Relaxed structures from a DFT study of interstitial Zn at the Al core of the 90° Shockley partial in AlAs (F-43m)

They can include metastable forms and reference structures, such as a clean host or a free molecule. Learned potentials proposed many of the starting structures, and made any amorphous part.

The defect in the dipole's cell (Al288As288Zn, charge +3, net moment 1 μB), relaxed in r2SCAN:
577
Lattice="19.6482 -19.728 0.0167 22.0094 19.728 -0.0284 0 0 16.0645" pbc="T T T"
Al 24.911 -12.691 0.007
As 10.99 -10.265 0.021
As 17.975 -10.262 0.005
As 24.897 -10.249 0.005
Al 27.21 -9.467 0.013
Al 13.319 -9.42 0.009
Al 20.297 -9.444 0.004
As 20.337 -6.982 0.001
As 27.231 -7.014 0.009
As 13.356 -6.933 0.003
Al 8.603 -6.151 0.009
Al 22.658 -6.157 0
Al 29.535 -6.215 0.025
As 29.601 -3.75 0.016
As 8.51 -3.686 0.003
As 35.472 2.833 0.003
As 7.593 2.882 0.011
As 21.209 2.88 -0.009
As 14.501 3.093 -0.001
Al 23.541 3.716 -0.011
Al 9.804 3.817 0.04
Al 16.789 3.823 -0.003
As 30.655 6.116 0.035
As 9.866 6.23 0.008
As 16.786 6.246 0.009
As 23.644 6.173 -0.005
Al 12.179 7.002 0.006
Al 19.087 7.032 0
Al 25.974 6.986 0.001
Al 32.991 6.97 0.001
As 12.158 9.43 0.004
As 26.002 9.45 -0.004
As 19.077 9.474 0.005
Al 14.463 10.229 0.034
Al 21.379 10.291 -0.006
Al 28.328 10.268 0.007
As 21.32 12.747 -0.013
As 28.293 12.737 -0.009
Al 16.719 13.488 -0.005
Al 23.625 13.562 -0.018
Al 10.844 -2.839 0.054
Al 7.818 0.419 0.057
Al 30.639 3.633 0.094
As 14.427 12.67 0.075
Al 31.917 -3.019 0.227
As 10.064 -0.508 0.432
As 32.471 -0.611 0.737
As 34.77 -0.616 1.743
As 28.843 -0.475 1.936
As 15.127 -0.378 1.944
Al 24.383 0.429 1.925
As 16.973 -16.842 2.004
Al 19.28 -16.008 2.007
As 19.17 -13.552 2.011
As 26.055 -13.516 2.003
Al 14.476 -12.76 2.018
Al 21.477 -12.728 2.012
As 14.475 -10.275 2.016
As 21.449 -10.271 2.01
As 28.341 -10.289 2.024
Al 30.65 -9.513 2.02
Al 9.828 -9.412 2.033
Al 16.81 -9.446 2.016
Al 23.753 -9.443 2.014
As 30.64 -7.085 2.018
As 16.854 -6.973 2.016
As 23.786 -6.989 2.008
As 9.839 -6.913 2.018
Al 19.195 -6.16 2.01
Al 26.097 -6.188 2.01
Al 12.188 -6.079 2.002
As 4.992 -3.706 2.018
As 19.331 -3.696 2.007
As 26.194 -3.727 1.997
As 12.258 -3.579 1.973
Al 35.144 -3.046 2.013
Al 21.675 -2.861 1.996
Al 28.499 -2.933 2.014
Al 7.298 -2.823 2.02
Al 14.683 -2.817 1.976
As 6.683 -0.418 2.009
As 22.032 -0.412 1.968
Al 4.409 0.42 1.986
Al 17.474 0.433 1.983
Al 39.316 0.434 1.953
As 4.19 2.88 1.991
As 11.041 2.853 1.958
As 17.784 2.882 2.012
As 24.705 2.877 1.986
Al 34.196 3.586 2.015
Al 20.097 3.713 2.006
Al 27.071 3.681 1.997
Al 6.444 3.776 1.988
Al 13.327 3.788 2.018
As 27.147 6.15 2.005
As 34.15 6.083 1.999
As 13.304 6.217 2.021
As 20.19 6.169 2.008
Al 8.707 7.004 2.021
Al 15.621 7 2.022
Al 22.501 7 2.006
Al 29.491 6.958 2.046
As 15.614 9.437 2.036
As 29.516 9.445 2.018
As 22.523 9.459 2.004
Al 17.914 10.261 2.015
Al 24.839 10.278 2.003
As 17.864 12.711 2.014
As 24.795 12.74 1.994
Al 20.155 13.55 1.997
Al 27.111 13.563 2
As 20.029 16.009 1.98
Al 22.313 16.85 1.972
As 21.994 19.309 1.956
Al 32.931 -6.302 2.124
As 31.766 2.781 2.148
As 32.886 -3.869 2.263
Al 31.074 0.412 2.47
Al 10.255 0.52 2.743
Al 7.944 0.613 3.842
As 38.11 -0.421 3.904
Al 27.7 0.415 3.895
Al 35.731 0.419 3.877
As 20.428 -16.847 4.018
Al 22.718 -16.009 4.023
As 15.677 -13.563 4.019
As 22.621 -13.558 4.023
Al 18.001 -12.734 4.019
Al 24.912 -12.725 4.025
As 10.993 -10.282 4.032
As 17.978 -10.271 4.019
As 24.881 -10.282 4.022
Al 20.299 -9.451 4.019
Al 27.185 -9.492 4.027
Al 13.318 -9.419 4.024
As 27.185 -7.057 4.021
As 20.341 -6.99 4.015
As 13.343 -6.926 4.023
Al 29.498 -6.336 4.026
Al 22.658 -6.162 4.015
Al 15.697 -6.124 4.019
Al 8.676 -6.027 4.021
As 29.487 -3.919 4.005
As 36.278 -3.769 4.043
As 22.785 -3.703 4.005
As 15.802 -3.644 4.016
As 8.7 -3.492 4.004
Al 3.769 -2.882 4.013
Al 18.193 -2.853 4.011
Al 25.105 -2.883 4.003
As 3.389 -0.431 4.019
As 18.559 -0.406 4.007
As 25.398 -0.427 3.971
Al 1.079 0.427 3.999
Al 14.155 0.445 4
Al 20.918 0.428 3.989
As 28.217 2.837 4.028
As 14.359 2.9 4.029
As 21.225 2.878 4.007
As 35.452 2.861 4.002
As 7.558 3.022 4.002
Al 9.861 3.744 4.006
Al 16.669 3.72 4.017
Al 23.556 3.713 3.998
Al 37.792 3.703 3.979
As 9.885 6.186 4.012
As 16.74 6.167 4.026
As 23.658 6.176 4.008
Al 12.168 7.035 4.017
Al 19.049 6.988 4.014
Al 25.987 6.999 4.01
Al 32.992 6.953 4.015
As 19.06 9.439 4.017
As 12.151 9.461 4.021
As 26.025 9.472 4.008
Al 14.469 10.219 4.049
Al 21.362 10.273 4.011
Al 28.355 10.31 4.018
As 21.311 12.731 4.005
As 28.356 12.802 4.002
Al 16.72 13.504 4.03
Al 23.614 13.553 3.998
As 23.482 16.011 3.983
Al 18.873 16.854 3.978
Al 11.187 -2.818 4.066
Al 30.625 3.624 4.145
As 30.65 6.106 4.077
As 14.445 12.65 4.09
As 11.895 -0.44 4.248
Al 31.698 -3.042 4.266
As 31.184 -0.625 4.796
As 28.874 -0.622 5.774
As 34.805 -0.479 5.92
As 6.928 -0.362 5.896
Al 39.275 0.426 5.929
As 16.952 -16.847 6.02
Al 19.268 -16.016 6.024
As 19.161 -13.558 6.031
As 26.068 -13.507 6.042
Al 14.514 -12.729 6.031
Al 21.47 -12.735 6.032
As 14.495 -10.259 6.026
As 21.441 -10.279 6.031
As 28.347 -10.281 6.031
Al 23.746 -9.454 6.029
Al 30.651 -9.493 6.049
Al 9.826 -9.424 6.037
Al 16.824 -9.437 6.026
As 16.865 -6.968 6.018
As 23.773 -7.003 6.026
As 9.835 -6.926 6.028
Al 19.203 -6.158 6.021
Al 26.084 -6.22 6.032
As 26.156 -3.769 6.021
As 5.015 -3.685 6.008
As 19.337 -3.697 6.012
Al 28.463 -3.041 6.003
Al 21.679 -2.862 6.014
Al 35.121 -2.941 6.033
Al 7.331 -2.816 5.985
As 22.014 -0.413 6.007
Al 4.574 0.429 5.968
Al 17.483 0.434 6.043
Al 24.345 0.438 5.994
As 4.226 2.879 6.006
As 11.025 2.933 6.032
As 17.779 2.881 6.022
As 24.684 2.884 6.015
Al 20.096 3.712 6.013
Al 27.038 3.701 6.014
Al 34.275 3.696 6.046
Al 6.473 3.787 6.034
Al 13.29 3.828 6.02
As 13.312 6.248 6.015
As 20.188 6.169 6.02
As 27.135 6.163 6.024
As 34.198 6.159 6.022
Al 8.721 7.009 6.013
Al 15.626 7.009 6.034
Al 22.502 6.998 6.015
As 22.525 9.459 6.017
As 29.509 9.454 6.032
Al 17.921 10.254 6.026
Al 24.842 10.281 6.014
As 17.876 12.699 6.026
As 24.804 12.747 6.004
Al 20.158 13.557 6.01
Al 27.122 13.575 6.001
As 20.029 16.017 5.99
Al 22.313 16.856 5.988
As 21.971 19.311 5.962
As 30.64 -7.06 6.054
Al 32.942 -6.292 6.11
Al 12.192 -6.122 6.062
As 12.266 -3.636 6.113
Al 14.682 -2.82 6.059
As 15.128 -0.371 6.082
Al 29.477 6.974 6.061
As 15.619 9.443 6.055
As 32.904 -3.855 6.194
As 31.945 2.833 6.167
Al 32.591 0.454 6.481
Al 11.51 0.569 6.46
As 25.558 -0.422 7.939
Al 27.942 0.419 7.907
Al 35.954 0.401 7.884
As 20.44 -16.85 8.027
Al 22.731 -16.015 8.029
As 15.678 -13.555 8.045
As 22.636 -13.558 8.037
Al 18.002 -12.728 8.041
Al 24.918 -12.69 8.039
As 17.975 -10.264 8.039
As 24.899 -10.248 8.04
Al 13.327 -9.456 8.044
Al 27.213 -9.466 8.043
Al 20.297 -9.446 8.038
As 13.376 -6.984 8.04
As 20.339 -6.984 8.034
As 27.231 -7.013 8.042
Al 8.594 -6.172 8.036
Al 15.718 -6.157 8.036
Al 22.659 -6.159 8.034
As 36.273 -3.791 8.021
As 8.494 -3.712 8.02
As 15.852 -3.69 8.033
As 22.792 -3.696 8.024
As 29.6 -3.75 8.048
Al 3.808 -2.868 8.021
Al 10.836 -2.914 8.029
Al 18.219 -2.872 8.029
Al 25.117 -2.868 8.021
As 10.051 -0.555 7.988
As 3.481 -0.411 7.999
As 18.589 -0.428 8.028
As 38.256 -0.432 7.97
Al 1.116 0.423 7.992
Al 20.913 0.429 8.015
Al 7.843 0.472 7.982
Al 13.974 0.666 8.024
As 35.473 2.834 8.038
As 7.644 2.924 8.012
As 21.208 2.878 8.026
As 28.248 2.857 7.999
As 14.424 3.055 8.027
Al 23.541 3.715 8.023
Al 37.796 3.712 8.015
Al 9.902 3.806 8.018
Al 16.726 3.779 8.029
As 9.871 6.229 8.024
As 16.768 6.214 8.039
As 23.642 6.172 8.028
Al 12.173 7.022 8.027
Al 19.071 7.016 8.031
Al 25.971 6.984 8.033
Al 32.989 6.963 8.032
As 12.16 9.447 8.032
As 25.997 9.447 8.028
As 19.074 9.464 8.037
Al 21.376 10.289 8.025
Al 28.323 10.262 8.038
As 21.325 12.749 8.019
As 28.285 12.729 8.019
Al 16.721 13.492 8.028
Al 23.631 13.569 8.012
As 23.51 16.031 7.995
Al 18.879 16.833 8.003
As 10.989 -10.275 8.051
Al 29.536 -6.214 8.056
Al 30.638 3.63 8.126
As 30.653 6.111 8.067
Al 14.466 10.236 8.064
As 14.43 12.676 8.107
Al 31.915 -3.018 8.259
As 32.467 -0.611 8.768
Al 11.557 0.572 9.47
As 34.766 -0.615 9.774
As 16.981 -16.84 10.038
Al 19.291 -16.01 10.038
As 19.174 -13.553 10.044
As 26.07 -13.515 10.038
Al 21.481 -12.73 10.043
As 21.451 -10.273 10.043
Al 23.755 -9.444 10.048
As 23.787 -6.99 10.042
As 9.834 -6.929 10.046
Al 19.197 -6.163 10.045
Al 26.098 -6.19 10.043
Al 12.19 -6.12 10.015
As 5.008 -3.69 10.045
As 19.335 -3.7 10.044
As 26.194 -3.728 10.031
As 12.257 -3.633 9.96
Al 35.143 -3.045 10.045
Al 21.678 -2.863 10.03
Al 28.499 -2.935 10.047
Al 14.675 -2.823 10.004
As 28.843 -0.476 9.97
As 15.105 -0.37 9.978
As 22.044 -0.415 10.002
Al 4.554 0.426 10.036
Al 17.468 0.434 10.009
Al 24.391 0.427 9.958
Al 39.332 0.437 9.982
As 4.228 2.876 10.025
As 11.033 2.928 10
As 17.769 2.881 10.04
As 24.707 2.875 10.018
Al 34.195 3.586 10.048
Al 20.087 3.713 10.035
Al 27.072 3.68 10.029
Al 6.476 3.778 9.985
Al 13.292 3.841 10.028
As 27.146 6.148 10.036
As 34.149 6.082 10.033
As 20.184 6.168 10.04
As 13.313 6.259 10.045
Al 8.721 7.005 10.032
Al 15.63 7.013 10.049
Al 22.498 7.001 10.037
As 29.512 9.44 10.049
As 22.523 9.462 10.036
Al 17.92 10.267 10.046
Al 24.84 10.283 10.035
As 17.87 12.717 10.045
As 24.801 12.748 10.026
Al 20.16 13.555 10.029
Al 27.119 13.57 10.029
As 20.039 16.014 10.012
Al 22.325 16.855 10.003
As 22.019 19.313 9.98
Al 14.476 -12.764 10.056
As 14.475 -10.281 10.062
As 28.346 -10.288 10.056
Al 16.81 -9.45 10.05
Al 30.653 -9.509 10.051
Al 9.825 -9.424 10.063
As 30.64 -7.082 10.052
As 16.857 -6.978 10.053
Al 7.328 -2.848 10.052
As 6.918 -0.388 10.069
Al 29.489 6.954 10.078
As 15.62 9.448 10.066
Al 32.931 -6.3 10.156
As 31.766 2.78 10.182
As 32.885 -3.867 10.296
Al 31.074 0.412 10.504
As 11.815 -0.444 11.71
As 38.107 -0.422 11.923
Al 27.702 0.415 11.928
Al 35.729 0.42 11.904
As 20.442 -16.847 12.048
Al 22.732 -16.011 12.049
Al 18.001 -12.734 12.05
As 20.342 -6.991 12.049
Al 22.659 -6.162 12.048
Al 15.694 -6.123 12.049
As 29.487 -3.92 12.04
As 22.786 -3.703 12.04
As 15.795 -3.645 12.045
As 8.69 -3.52 12.037
Al 3.782 -2.884 12.045
Al 18.19 -2.855 12.041
Al 25.106 -2.883 12.036
Al 11.153 -2.822 11.999
As 3.442 -0.426 12.03
As 18.565 -0.408 12.025
As 25.401 -0.427 12.006
Al 1.11 0.428 12.017
Al 20.922 0.428 12.015
Al 14.096 0.462 12.043
As 14.342 2.911 12.029
As 21.224 2.878 12.031
As 35.452 2.862 12.034
As 7.583 3.033 12.04
Al 16.662 3.721 12.047
Al 23.556 3.713 12.027
Al 37.792 3.704 12.011
Al 9.888 3.774 12.022
As 9.891 6.204 12.046
As 23.657 6.175 12.038
Al 12.18 7.042 12.049
Al 19.047 6.989 12.047
Al 25.986 6.998 12.041
Al 32.991 6.955 12.048
As 19.06 9.44 12.049
As 26.023 9.471 12.039
Al 21.364 10.275 12.044
Al 28.353 10.306 12.049
As 21.314 12.733 12.037
As 28.35 12.797 12.033
Al 23.619 13.556 12.031
As 23.491 16.016 12.016
Al 18.874 16.854 12.008
As 15.677 -13.563 12.056
As 22.627 -13.561 12.054
Al 24.917 -12.73 12.056
As 10.991 -10.279 12.066
As 17.978 -10.272 12.053
As 24.885 -10.286 12.056
Al 20.299 -9.451 12.051
Al 27.188 -9.496 12.059
Al 13.314 -9.408 12.064
As 27.186 -7.06 12.055
As 13.334 -6.909 12.064
Al 29.498 -6.337 12.061
Al 8.673 -6.05 12.053
As 36.278 -3.769 12.074
Al 7.841 0.621 12.092
As 28.218 2.837 12.06
As 30.65 6.107 12.11
As 16.736 6.169 12.056
As 12.152 9.466 12.056
Al 14.471 10.222 12.08
As 14.446 12.652 12.122
Al 16.721 13.505 12.06
Al 30.625 3.625 12.178
Al 31.697 -3.042 12.299
As 31.184 -0.625 12.83
Zn 10.281 0.864 12.951
As 28.874 -0.621 13.808
As 34.805 -0.48 13.948
Al 39.266 0.424 13.945
As 16.951 -16.849 14.048
Al 19.266 -16.015 14.05
As 5.005 -3.699 14.049
As 19.334 -3.695 14.043
Al 28.463 -3.04 14.036
Al 7.329 -2.865 14.033
Al 21.676 -2.861 14.046
As 22.011 -0.411 14.037
Al 4.513 0.428 14.045
Al 17.478 0.434 14.046
Al 24.344 0.44 14.025
As 4.22 2.879 14.046
As 17.784 2.883 14.044
As 24.684 2.885 14.045
Al 20.101 3.713 14.038
Al 27.038 3.703 14.045
Al 22.504 6.998 14.046
As 22.525 9.458 14.049
Al 24.842 10.277 14.047
As 24.8 12.742 14.038
Al 20.155 13.554 14.042
Al 27.118 13.562 14.038
As 20.026 16.014 14.021
Al 22.31 16.852 14.018
As 21.959 19.307 13.96
As 19.16 -13.558 14.06
As 26.068 -13.519 14.077
Al 14.512 -12.72 14.065
Al 21.468 -12.734 14.06
As 21.441 -10.278 14.061
As 28.347 -10.287 14.068
As 14.491 -10.246 14.064
Al 23.745 -9.454 14.06
Al 30.652 -9.498 14.087
Al 9.83 -9.414 14.072
Al 16.823 -9.432 14.058
As 30.64 -7.065 14.089
As 16.861 -6.964 14.05
As 23.773 -7.004 14.058
As 9.838 -6.912 14.065
Al 32.941 -6.295 14.143
Al 19.2 -6.156 14.053
Al 26.084 -6.22 14.064
Al 12.176 -6.046 14.085
As 26.157 -3.769 14.054
As 12.222 -3.52 14.122
Al 35.121 -2.943 14.064
Al 14.671 -2.81 14.082
As 6.863 -0.421 14.053
As 15.123 -0.374 14.071
As 11.013 2.911 14.143
Al 34.275 3.698 14.078
Al 6.469 3.775 14.087
Al 13.331 3.8 14.05
As 13.303 6.224 14.05
As 20.19 6.17 14.052
As 27.137 6.166 14.056
As 34.198 6.162 14.055
Al 8.718 7.004 14.053
Al 15.622 7.002 14.066
Al 29.479 6.979 14.093
As 15.613 9.438 14.087
As 29.512 9.46 14.064
Al 17.918 10.25 14.058
As 17.873 12.696 14.057
As 32.904 -3.857 14.226
As 31.946 2.835 14.2
Al 32.592 0.455 14.513
Al 27.939 0.421 15.939
Al 35.954 0.399 15.912
As 3.374 -0.433 16.019
As 18.573 -0.42 16.048
As 25.554 -0.42 15.972
As 38.257 -0.433 15.994
Al 1.046 0.42 16.011
Al 20.903 0.431 16.041
Al 14.136 0.692 16.038
Al 11.661 1.17 15.99
As 28.247 2.859 16.031
Al 37.794 3.712 16.043
As 23.495 16.02 16.029
Al 18.875 16.831 16.034
As 20.421 -16.849 16.055
Al 22.711 -16.008 16.065
As 15.679 -13.554 16.074
As 22.627 -13.553 16.066
Al 18.001 -12.726 16.071
Al 15.712 -6.146 16.065
As 36.27 -3.795 16.052
As 15.842 -3.681 16.057
As 22.79 -3.694 16.056
Al 3.789 -2.88 16.063
Al 18.213 -2.866 16.056
Al 25.115 -2.866 16.053
